Calculated properties

We ran DFT-PBE on wurtzite GaN and found that its lowest optical-branch frequency at the BZ center (negative for an imaginary mode) is 137.5 cm⁻¹ and its direction-averaged optical dielectric constant is 5.984. In the lab, it shows an electronic permittivity of 5.4 (wurtzite).

When cubic Cs3Sb (Fm-3m) (+0.8% biaxial strain in the (110) plane) is calculated with DFT-PBE, the energy relative to the unstrained structure is 0.363 meV per atom and the average in-plane stress (tensile positive) is 0.158 GPa.

When Hf1 Mo1 O8 Ti2 (#65) is calculated with SevenNet-l3i5 (machine-learned potential) (remark: without LO-TO splitting), the top zone-centre optical mode is 745 cm⁻¹.

When Cu1 O1 Se1 Sr1 (#63) is calculated with DFT-PBE, the atomic volume is 21 Å^3/atom.

When Al2 B4 N3 P3 (#156) is calculated with DFT-r2SCAN (remark: doubtful: the average over energy may be far from the value at the Fermi level itself, and can even change the other way), the D(E) averaged from about 0.4 eV below to about 0.4 eV above E_F is 0.276 states/eV per atom.

We ran DFT (LDA) on Au1 Sc1 Te2 (#123) and found that its D(E) averaged from about 0.4 eV below to about 0.4 eV above E_F is 0.474 states/eV per atom.

When Al1 Ga3 In2 N6 (#8) (+1.5% biaxial strain in the (100) plane) is calculated with DFT-PBEsol, the atomic volume is 13 Å^3/atom.

We ran DFT-PBEsol on FeCo6Pt (P4/mmm) and found that its net magnetization is 1.6 μB/atom.

When monoclinic NaOH (+2% biaxial strain in the (001) plane) is calculated with DFT-HSE06, the theoretical minimum direct band gap is 4.767 eV.

When WMoS6 (Cmmm) is calculated with DFT-r2SCAN, the theoretical band gap is 0.0 eV.

We ran DFT-PBEsol on Ca1 I2 (#58) (+0.8% uniaxial strain along [010]) and found that its lattice constant a is 6.977 Å, its unit-cell edge length b is 7.543 Å, its lattice parameter c is 4.541 Å, its volumetric mass density is 4.084 g/cm^3, its average nearest-neighbor distance ⟨d_NN⟩ is 3.088 Å and its minimum first-shell coordination distance d_min of I is 3.088 Å. Measurements on unstrained Ca1 I2 (P-3m1) find a density of 3.956 g/cm³ (298 K).

When B1 C2 Hf3 (#139) is calculated with DFT-PBE, the C33 is 466.7 GPa and the C44 is 131.0 GPa.

We ran DFT-PBE on N5 Nb2 Ta1 Zr2 (#44) and found that its theoretical band gap is 0.0 eV.

We ran DFT (LDA) on Cd1 Mg3 S3 Te1 (#156) and found that its m_h* (harmonic average over directions) is 0.418 m_0.

When Ge2 Si4 W3 (#139) (+2.25% biaxial strain in the (001) plane) is calculated with DFT-PBEsol, the atomic volume is 14 Å^3/atom.

When Cs1 I6 Pb2 Rb1 (#123) is calculated with mBJ, the m_h* (harmonic average over directions) is 0.161 m_0.

When Lu2 Ni2 Sc1 (#127) is calculated with DFT-PBE, the net magnetization is 0.0 μB/atom.

When Bi2 S3 (#62) (on the lattice of Bi2Se3) is calculated with HSE03, the theoretical minimum direct band gap is 1.870 eV.

We ran BLYP on Ge1 Mg1 N2 (#160) and found that its lowest optical-branch frequency at the BZ center (negative for an imaginary mode) is 155.0 cm⁻¹.

When Co4 Fe5 Pt1 (#123) is calculated with DFT-PBEsol, the D(E) averaged from about 0.2 eV below to about 0.2 eV above E_F is 0.755 states/eV per atom, the spin polarisation of the electronic states near the Fermi level is -57.04 % and the largest local magnetic moment (spin contribution) is 2.805 μ_B.

We ran GW (G0W0@PBEsol) on wurtzite MgO (P63mc) and found that its theoretical band gap is 5.7 eV. Measurements on MgO (Fm-3m) find a band gap of 7.7 eV (approximate).

We ran PBE+D3(BJ) on Ga2 In2 S1 Se3 (#160) (-1.6% biaxial strain in the (0001) plane) and found that its lattice strain Δd/d_0 of the (0001) planes is 1.103 %.

When Al1 B3 N4 (#44) is calculated with GFN1-xTB (tight binding) (remark: doubtful: it relaxed to a cell whose proportions differ from the given one's by over 8%), the atomic volume is 12 Å^3/atom.

We ran DFT-PBEsol on Al1 Sb1 (#216) and found that its ΔE_f is -0.1 eV atom⁻¹. In experiments on it, the formation enthalpy is -50.2 kJ/mol, or -0.26 eV/atom (zincblende, 300 K).